gaseous SF5Cl⁻, doublet, anion of: chloropentafluorosulfur
functional: ωB97X-D3(BJ)
maximum Hirshfeld spin population ρs(F): 0.08
Hirshfeld spin density on Cl: 0.43

gaseous SiF3I⁻, doublet, anion of: trifluoroiodosilane
functional: ωB97X-D3(BJ)
maximum Hirshfeld spin population ρs(F): 0.09
Hirshfeld spin density on I: 0.33